Simulation summary

When triclinic ScInGeSiO₇ (space group #1) is calculated with SevenNet-0+D3(BJ) (machine-learned potential), the shear modulus (Hill average) is 51.85 GPa, the Young's modulus (Hill average) is 138.2 GPa, the highest zone-centre vibration of the computed cell is 1044 cm⁻¹, the energy of mixing from In2GeSiO7 and Sc2GeSiO7 in the Cm structure is 3.655 meV/atom, the Poisson's ratio (Hill average) is 0.333 and the longitudinal speed of sound in a polycrystal is 6.768 km/s.
We ran PET-OMat-S (machine-learned potential) on cubic ordered Si₀.₈₇₅Ge₀.₁₂₅ (space group #215) and found that its shear modulus (Hill average) is 58.79 GPa, its Young's modulus (Hill average) is 143.0 GPa, its energy of mixing from Si and Ge in the Fd-3m structure is 7.970 meV/atom, its Poisson's ratio (Hill average) is 0.216, its Vickers hardness (empirical estimate) is 8.877 GPa and its longitudinal speed of sound in a polycrystal is 7.767 km/s.
When W2MoGe2Si4 (space group Fmm2) is calculated with PET-OMAD-S (machine-learned potential), the shear modulus (Hill average) is 154.6 GPa, the Young's modulus (Hill average) is 369.4 GPa, the Poisson's ratio (Hill average) is 0.195, the longitudinal speed of sound in a polycrystal is 6.518 km/s, the transverse speed of sound in a polycrystal is 4.013 km/s and the elastic Debye temperature is 548.8 K.
We ran MACE-MPA-0 (machine-learned potential) on rhombohedral ordered Sn₀.₅Ge₀.₂₅Si₀.₂₅ (space group #160) and found that its shear modulus (Hill average) is 15.72 GPa, its Young's modulus (Hill average) is 42.56 GPa, its elastic constant C11 is 60.87 GPa, its elastic constant C12 is 33.67 GPa, its elastic constant C13 is 40.37 GPa and its elastic constant C33 is 105.1 GPa.
When rhombohedral Hf₅Zr₂N₇ (space group #166) is calculated with PET-OMAD-S (machine-learned potential), the shear modulus (Hill average) is 150.7 GPa, the Young's modulus (Hill average) is 378.2 GPa, the elastic constant C11 is 445.5 GPa, the elastic constant C12 is 139.9 GPa, the elastic constant C13 is 187.1 GPa and the elastic constant C33 is 395.2 GPa.
When orthorhombic HfTi₂N₃ (space group #71) is calculated with PET-OMAD-S (machine-learned potential), the shear modulus (Hill average) is 149.9 GPa and the Young's modulus (Hill average) is 376.2 GPa.
When monoclinic ordered Hf₀.₅Zr₀.₅SnS₄ (space group #6) is calculated with PET-OMAD-S+D3(BJ) (machine-learned potential), the shear modulus (Hill average) is 27.54 GPa and the Young's modulus (Hill average) is 68.49 GPa.
When orthorhombic Cs₄Ag₃AuO₄ (space group #42) is calculated with DFT-PBEsol, the shear modulus (Hill average) is 9.23 GPa, the Young's modulus (Hill average) is 24.65 GPa, the highest zone-centre vibration of the computed cell is 530.4 cm⁻¹, the energy of mixing from CsAuO and CsAgO in the I4/mmm structure is -3.621 meV/atom, the Poisson's ratio (Hill average) is 0.335 and the longitudinal speed of sound in a polycrystal is 2.513 km/s.
When monoclinic Cu₄BiAs₂PS₄ (space group #6) is calculated with PET-MAD-S 1.6 (machine-learned potential), the shear modulus (Hill average) is 24.74 GPa, the Young's modulus (Hill average) is 66.09 GPa, the highest zone-centre vibration of the computed cell is 421.1 cm⁻¹ and the energy of mixing from Cu4BiAs3S4 and Cu4BiP3S4 in the Pm structure is 3.922 meV/atom.
When monoclinic In₃AlGa₂Zn₃O₁₂ (space group #8) is calculated with MACE-MPA-0 (machine-learned potential), the shear modulus (Hill average) is 57.24 GPa, the Young's modulus (Hill average) is 152.7 GPa, the highest zone-centre vibration of the computed cell is 611.5 cm⁻¹ and the energy of mixing from InGaZnO4 and InAlZnO4 in the R3m structure is -2.379 meV/atom.
We ran MACE-MPA-0 (machine-learned potential) on trigonal AlGa₂B₃N₃P₃ (space group #157) and found that its shear modulus (Hill average) is 64.31 GPa, its Young's modulus (Hill average) is 161.7 GPa, its highest zone-centre vibration of the computed cell is 579.8 cm⁻¹ and its energy of mixing from AlBNP and GaBNP in the P3m1 structure is 5.290 meV/atom.
We ran PET-OMat-S (machine-learned potential) on monoclinic PdNi₇Ge₄Si₄ (space group #6) and found that its shear modulus (Hill average) is 54.32 GPa and its Young's modulus (Hill average) is 144.8 GPa.